According to RPBE-D3//r²SCAN+rVV10, Si(nPr)Cl3 adsorbed on α-cristobalite SiO2(101) with 4.9 single silanols per nm² (adsorbed as the whole molecule, 0.61 per square nanometre) (remark: the same calculation in r2SCAN+rVV10 missed its lab check) has an E_slab+ads − E_slab − E_ads,free of -0.58 eV.
According to RPBE-D3//r²SCAN+rVV10, CF3COOH(ads) on bare α-phase Al2O3(0001) (adsorbed as the whole molecule, 0.73 per square nanometre) (remark: not checked against measurements; at best metastable, as a reacted form is lower in r2SCAN+rVV10; a bond of the surface opens) has an E_slab+ads − E_slab − E_ads,free of -0.81 eV.
According to r²SCAN+rVV10//rev-vdW-DF2, SiH2I2 adsorbed on the (111) facet of CoSi2 with Si as the terminating layer (remark: the same calculation in rev-vdW-DF2 missed its lab check) has a chemisorption or physisorption energy (negative if bound) of -0.53 eV and a ΔEf (vs. HI(g), SiH4(g), H2(g)) of -1.94 eV.
According to rev-vdW-DF2, SiHMe3 adsorbed on bare NiSi(010), in the setting Pnma, whose b is the shortest axis (adsorbed as the whole molecule, 0.89 per square nanometre) (remark: not checked against measurements; the thin slab distorts; the surface is metastable, as it has a lower form) has an E_slab+ads − E_slab − E_ads,free of -0.70 eV.
According to optB88-vdW//rev-vdW-DF2, CO on O-precovered Ir(111) (5.8 O/nm²) (surface cell area 1.03 nm²) (remark: the same calculation in rev-vdW-DF2 missed its lab check on clean surfaces) has a chemisorption or physisorption energy (negative if bound) of -2.07 eV and a change in E_ads with respect to the pristine surface (positive = less strongly bound) of 0.06 eV.
According to HSE06-D3//r²SCAN+rVV10, CoCp(CO)2 adsorbed on Si(100)-(2×1), with one F on each dimer atom (adsorbed as the whole molecule, 0.85 per square nanometre) (remark: not checked against measurements; at best metastable, as a reacted form is lower in r2SCAN+rVV10) has an E_slab+ads − E_slab − E_ads,free of -0.56 eV.
According to RPBE//rev-vdW-DF2, RhCl(CO)2 adsorbed on Rh(111) precovered with 6.0 H per nm² (1.01 nm² cell) (remark: the same calculation in rev-vdW-DF2 missed its lab check on clean surfaces) has a chemisorption or physisorption energy (negative if bound) of -1.68 eV and a change in E_ads with respect to the pristine surface (positive = less strongly bound) of 0.24 eV.
At the rev-vdW-DF2 level, Br atom adsorbed on the Mo(111) surface (remark: this method missed its lab check) shows a chemisorption or physisorption energy (negative if bound) of -4.07 eV and an E_form using HBr gas and H2 gas as references of -2.39 eV.
At the r²SCAN+rVV10 level, CH4 on unpassivated, bare W(110) (adsorbed as the whole molecule, 0.88 per square nanometre) (remark: this method missed its lab check) shows an E_slab+ads − E_slab − E_ads,free of -0.16 eV.
According to r²SCAN+rVV10//rev-vdW-DF2, the adsorbed (CH3)2NNH2 species on the N-terminated (10-11) facet of ε-phase TaN (remark: the same calculation in rev-vdW-DF2 missed its lab check) has a chemisorption or physisorption energy (negative if bound) of -2.30 eV and a ΔEf (vs. CH4(g), NH3(g), H2(g)) of 1.45 eV.
According to HSE06-D3//r²SCAN+rVV10, SiH4/InP(100)-(2×2), P dimers with one H apiece (adsorbed as the whole molecule, 0.72 per square nanometre) (remark: not checked against measurements) has an E_slab+ads − E_slab − E_ads,free of -0.40 eV.
At the ωB97M-V//r²SCAN+rVV10 level, SiMe2Cl2 adsorbed on fluorinated monoclinic HfO2(-111), with 18.3 F per nm² (coverage 0.76 per nm², intact) (remark: not checked against measurements; the surface is metastable, as it has a lower form) shows an E_slab+ads − E_slab − E_ads,free of -0.64 eV.
At the RPBE level, NH3 on an initially clean (100) surface of TiN (adsorbed as the whole molecule, 0.86 per square nanometre) (remark: the same calculation in r2SCAN+rVV10 missed its lab check) shows an E_slab+ads − E_slab − E_ads,free of -0.41 eV.
At the rev-vdW-DF2 level, CH3F adsorbed on bare Ru(0001) (coverage 0.99 per nm², intact) (remark: the same calculation in r2SCAN+rVV10 missed its lab check) shows an E_slab+ads − E_slab − E_ads,free of -0.28 eV.
At the optB88-vdW//rev-vdW-DF2 level, CH3CCH adsorbed on Ru/Si-terminated CsCl-type RuSi(110) (remark: the same calculation in rev-vdW-DF2 missed its lab check) shows a chemisorption or physisorption energy (negative if bound) of -1.69 eV and an E_form using CH4 gas and H2 gas as references of 3.08 eV.
At the r²SCAN+rVV10 level, trimethyl(pyrrolidino)silane adsorbed on hydroxylated anatase TiO2(001), with 4.7 terminal OH per nm² (adsorbed as the whole molecule, 0.78 per square nanometre) (remark: not checked against measurements; the real surface's reconstruction is left out; at best metastable, as a reacted form is lower in r2SCAN+rVV10) shows an E_slab+ads − E_slab − E_ads,free of -0.98 eV.
At the rev-vdW-DF2 level, (2,4-dimethylpentadienyl)(ethylcyclopentadienyl)ruthenium adsorbed on bare RuAl(110) (adsorbed as the whole molecule, 1.00 per square nanometre) (remark: the same calculation in r2SCAN+rVV10 missed its lab check; partly dissociated, with a bond stretched by over 18%) shows an E_slab+ads − E_slab − E_ads,free of -2.57 eV.
According to rev-vdW-DF2//r²SCAN+rVV10, Ge(100)-(2×1) with one OH and one H on each dimer (OH all on the same side of the row) and adsorbed HF (adsorbed as the whole molecule, 0.78 per square nanometre) (remark: not checked against measurements) has an E_slab+ads − E_slab − E_ads,free of -0.76 eV.
According to RPA@PBEsol//r²SCAN+rVV10, H2O on a fluorinated bixbyite In2O3(111) slab with 3.4 F in bridging sites per nm² (adsorbed as the whole molecule, 0.56 per square nanometre) (remark: not checked against measurements) has an E_slab+ads − E_slab − E_ads,free of -1.03 eV.
According to rev-vdW-DF2, enol acetylacetone adsorbed on clean Ta(110) (adsorbed as the whole molecule, 0.81 per square nanometre) (remark: the same calculation in r2SCAN+rVV10 missed its lab check) has an E_slab+ads − E_slab − E_ads,free of -3.22 eV.